{"formula": "Ca2NNiPt", "sg": "P4/mmm, #123", "xc": "PBEsol", "mean atomic volume [Å^3/atom]": 16.9}